Computed values

Calculations on a (010) slab of Rh2O3(II)-type indium oxide (t_film = 8.4 Å) with DFT (PBE) yield a surface energy per unit area of 1.23 J/m2.
Calculations on a (110) slab of CsCl-type MnRh (t_film = 12.7 Å) with DFT (PBEsol) yield a surface energy per unit area of 2.24 J/m2.